Simulation summary

When the etch step (*O)Si(CH3)3 + HF(g) → *OH + SiF(CH3)3(g) (HF breaking the last Si-O back bond) on silylated alpha-cristobalite SiO2 (101) surface, 2.4 O-SiMe3 and 2.4 OH per square nanometer (1.63 nm² surface cell) is calculated with r2SCAN+rVV10 (remark: not checked against measurements), the adsorption energy before reaction (negative if bound) is -0.62 eV, the reaction energy (from the separated reactants to the separated products) is -0.34 eV, the reaction energy (from the separated reactants to the separated products, at the best site found) is -0.44 eV, the reaction energy (from the separated reactants to the adsorbed products, before desorption) is -0.93 eV and the desorption energy of the gaseous product is 0.59 eV.
We ran HSE06-D3(BJ)//r2SCAN+rVV10 with a CCSD(T) cluster correction on the etch step H(g) → H (on its neighbour Si), with none of the surface's bonds parted (the first reaction of H• near the Si-Si back bond of (*Si)3SiCl) on Si(111) with a full layer of Cl, one on each top Si atom (1.15 nm² surface cell) (remark: not checked against measurements) and found that its adsorption energy before reaction (negative if bound) is -0.01 eV and its reaction energy (from the separated reactants to the product) is -0.12 eV.